Formula  Space group  System  Method  Remark  Result  measured
ordered GaSe0.75S0.25  #156  -  r2SCAN+D3(BJ)  -  calculated maximum bandgap in the neighbourhood of the Fermi energy 1.557 eV; calculated energy separation between the highest filled and lowest empty states 1.557 eV  -
Li4C2PN3  #38  -  DFT-r2SCAN  doubtful: it includes the strain energy of another functional's geometry  formation enthalpy -0.6 eV per atom  -
(1 1 0) pyrite-type zinc diselenide surface  -  film thickness 8.8 Å  DFT-PBEsol  -  calculated direct band gap 0.932 eV  -
BaAl4  #139  aluminum-site germanium (GeAl) (5-fold site), (001)-oriented, in-plane biaxial strain of +1.5%, 1 of 20 sites doped  DFT (LDA)  -  average DOS within approximately ±0.4 eV of the Fermi level 0.320 states/eV per atom  -
(1 0 0) ordered W0.5Mo0.5Si2 surface  #12  film thickness 3.9 Å  AM05  -  average DOS within approximately ±0.2 eV of the Fermi level 1.140 states/eV per atom  -
(0001) ordered W0.75Mo0.25 surface  #166  film thickness 4.6 Å  DFT-PBE  -  average nearest-neighbour interatomic distance 2.496 Å; film thickness (nucleus to nucleus) 3.236 Å; smallest interatomic separation 2.432 Å  -
sodium tungstate  #227  -  DFT-PBEsol  -  static k value 6  static permittivity = 5.6 (ceramic, microwave frequency)
ordered In0.5Ga0.5P0.5As0.5  #156  -  DFT-PBE  -  cell volume per atom 25 Å^3/atom  -
Zr4CrN5  #71  neutral zirconium vacancy (VZr) (site 1 of 2), 30-atom cell, chemical potentials of the pure elements  DFT (LDA)  doubtful: it includes the strain energy of another functional's geometry  formation energy 4.0 eV  -
YAl3O6  #146  neutral aluminum vacancy (VAl) (site 2 of 3), 40-atom simulation cell  revTPSS  -  calculated maximum bandgap in the neighbourhood of the Fermi energy 4.739 eV; calculated energy separation between the highest filled and lowest empty states 0.000 eV  -
ordered GaP0.2As0.8  #160  -  DFT-PBEsol  -  lowest optical-branch frequency at the BZ center (negative for an imaginary mode) 44.05 cm-1  -
Al6PSb2As3  #6  -  DFT-r2SCAN  -  density 3.729 g/cc; average nearest-neighbour interatomic distance 2.474 Å; cell length a 7.116 Å; unit-cell parameter b 4.109 Å; cell length c 10.07 Å; cell angle beta (conventional cell) 90.04 °  -
(0 1 0) ordered Ta0.5Nb0.5Sb surface  #44  film thickness 9.3 Å  HSEsol  -  work function Φ 4.9 eV  -
ordered Ge0.875Si0.125  #146  -  PBEsol+D3(BJ)  doubtful  average DOS within approximately ±0.4 eV of the Fermi level 0.181 states/eV per atom  -
C15 HfNi2  -  nickel-site cobalt (CoNi), 1 out of 16  DFT-PBE  -  average DOS within approximately ±0.4 eV of the Fermi level 0.778 states/eV per atom  -
Janus PtSSe  -  freestanding sheet, 1L  PBE+D3(BJ)  -  formation enthalpy -0.3 eV per atom  -
(1 1 0) MnFe2Ni3 surface  #47  film thickness 8.1 Å  DFT-PBE  -  net magnetization 1.8 μB per atom  -
Ni3Sn4  C2/m  (001) surface, 10.0 Å film  DFT-PBEsol  -  E_surf 1.1 J m-2  -
(1 1 0) Cs2SnBr2I4 surface  #44  film thickness 6.6 Å  DFT-PBEsol  -  ionisation energy 5.7 eV  -
ordered ZrTe1.5Se0.5  -  freestanding sheet  PET-MAD-S 1.6 (machine-learned potential)  doubtful: the cell and its end members may not have kept one structure  mixing energy relative to isostructural ZrTe2 and ZrSe2 sheets 4.914 meV per atom  -
Pb2SnS2Te  #156  neutral sulfur-on-tin antisite (SSn), 24-atom cell, chemical potentials of the pure elements  DFT-PBE  -  formation energy 1.8 eV  -
(10-10) wurtzite magnesium telluride surface  -  film thickness 12.0 Å  HSE06@PBE  -  ionisation energy 6.3 eV  -
VCoSi  -  thin film exposing the (110) face, ca. 12 Å thick, in the ordered crystal's own setting, outermost Si sites occupied by Ga  DFT (LDA)  -  net magnetization 0.0 μB per atom  -
ordered CrCl1.5Br1.5  -  freestanding sheet  DFT-HSE06  -  max. atomic spin moment m_s 3.014 μB  -